Simulation summary

CuAu-ordered AlGaN2 (P-4m2); PBE0 (remark: doubtful: it includes the strain energy of another functional's geometry); energy of mixing ΔE_mix (reference states: GaN and AlN, both in space group F-43m) 0.645 meV atom⁻¹